PdAu₂Zn₂ [R3̄m, rhombohedral] (-1.5% biaxial strain in the (0001) plane) was studied in HISS, where its volume equals 15.3 Å³/atom.